Computed values

We ran r2SCAN+rVV10 with HSE06 band edges on the Nb(110)/NaCl(001) interface and found that its ΦBn is 1.97 eV.